r²SCAN ΔSCF on r²SCAN+rVV10 geometries run on hydroxylated (0001) slab of wurtzite ZnO (bridging OH: 5.6 nm⁻²), surface O atom (bonded to Zn, and to Ti of the adsorbate; 0.6 Å above the adsorbate-free surface's top heavy atom) beside the adsorbed product of the step O-H* + Ti(OiPr)4 → O-Ti(OiPr)3* + iPrOH, coverage = 0.92/nm2 (remark: its lab check passed, but had no case like this; the slab has an unscreened polarization field; the product may have lower forms) finished: screening component of the substrate-referenced oxygen 1s binding-energy shift = 0.10 eV
PBEsol ΔSCF on HSE06 geometries run on a-HfO2/a-In3GaZn2O8 stack, O atom (bonded to 3 Hf at 2.00 to 2.10 Å; 2.3 Å from the defect's centre; 3.2 Å into the amorphous HfO2 from the interface) at an O vacancy (charge +2; 5.5 Å into the amorphous HfO2 from the interface) in a stack (remark: atoms' shifts narrowly missed their lab check; one small model of the interface; includes a wider rearrangement of the stack; atoms move off their sites) finished: final-state relaxation contribution to the O 1s BE shift vs. the same atom with no defect = 0.02 eV